With PBEsol, we obtain for TiSiC<sub>2</sub> (#186) a mean atomic volume of 11.6 Å³/atom.
With MACE-MPA-0 (machine-learned potential), we obtain for Cs<sub>3</sub>Na<sub>3</sub>P<sub>2</sub> (#156) (remark: without LO-TO splitting) a highest phonon wavenumber at q = 0 (without LO–TO splitting) of 233 cm-1.
Calculations on TlOBr (Pmmn) (on the lattice of TlOCl) with rev-vdW-DF2 yield a shear modulus (VRH average) of 16.29 GPa, a Young's modulus (Voigt–Reuss–Hill average) of 44.50 GPa and a Poisson's ratio ν<sub>H</sub> in the Hill approximation of 0.366.
Calculations on Ti<sub>5</sub>Pt<sub>3</sub> (#123) with r²SCAN yield a mass per unit volume of 10.77 g/cm^3, a mean nearest-neighbor separation of 2.730 Å, a cell parameter a of 3.198 Å, a unit-cell parameter c of 12.43 Å and a mean Pt-site bond distance (CN = 8) of 2.732 Å.
Calculations on Pt<sub>2</sub>NiAgCu<sub>8</sub> (#10) with EAM (force field) yield a mean atomic volume of 12.3 Å³/atom.
Calculations on TaMo2Si3C6 (P3m1) with PBEsol yield a mean atomic volume of 11.7 Å³/atom.
Calculations on IrPt2PdSi4 (Pm) with LDA yield a density of electronic states g(E) within roughly 0.2 eV on either side of the Fermi level of 0.225 states/eV per atom.
Calculations on La<sub>4</sub>PTe<sub>3</sub> (#65) with PBEsol yield a density of electronic states g(E) within roughly 0.2 eV on either side of the Fermi level of 0.493 states/eV per atom.
Calculations on Cd<sub>6</sub>SnSiNF (#216) with HSE06 yield a mean atomic volume of 20.3 Å³/atom.
With PBEsol, we obtain for CuAu-ordered Ga<sub>2</sub>PAs (#115) a m<sub>e</sub>* of 0.07 mₑ.
With PBEsol, we obtain for VCrFe<sub>4</sub>Pt<sub>18</sub> (#139) (biaxially strained by -1.6% in the (001) plane) (remark: not the ground state) a mean atomic volume of 14.2 Å³/atom.
With PBEsol, we obtain for Ba<sub>3</sub>TaTi<sub>2</sub>O<sub>9</sub> (#164) a mean atomic volume of 12.9 Å³/atom.
With vdW-DF-cx, we obtain for SiAsS<sub>3</sub> (#12) a mean atomic volume of 22.2 Å³/atom.
Calculations on Pt<sub>3</sub>Nb<sub>2</sub>S<sub>8</sub> (#164) with r²SCAN+D3(BJ) yield a mean atomic volume of 24.7 Å³/atom.
With BLYP+D3(BJ), we obtain for γ-Ge3N4 (Fd-3m) a m<sub>e</sub>* of 0.15 mₑ.
Calculations on InGaZnO<sub>4</sub> (IGZO) (#160) (biaxially strained by +1% in the (10-10) plane) with PBEsol+D3 (remark: doubtful) yield a directional harmonic mean hole mass ⟨1/m<sub>h</sub>*⟩⁻¹ of 1.107 mₑ.